First-principles data

CsGa3Te8Cl12 (P1) / r²SCAN+rVV10 / enthalpy of formation: -1.01 eV/atom
AuMoN (C2/m) / r2SCAN meta-GGA / calculated band gap: 0.00 eV
TiW2Fe (Fm-3m), (221) slab / r2SCAN meta-GGA / surface formation energy: 2.75 J/m2
BeCoAlO4 (Pnma) / r²SCAN+U / calculated band gap: 3.49 eV
Zr3O2 (Pmn21) / r2SCAN meta-GGA / enthalpy of formation: -2.26 eV/atom
Nb8C (C2/m), no spin / r2SCAN meta-GGA / density: 8.34 g/cm^3 / cohesive energy per atom: 6.73 eV/atom / Fermi-level density of states: 1.06 per eV per atom
La2MnIrN4 (Pnma) / r2SCAN meta-GGA / enthalpy of formation: -0.97 eV/atom
V2MoO5 (Cc) / r²SCAN+U / enthalpy of formation: -2.33 eV/atom